First-principles data

GGA-PBEsol gives Lu2AuAlSe5 (lutetium gold aluminum selenide) [No. 156] an average DOS within approximately ±0.2 eV of the Fermi level of 0.155 states/eV per atom.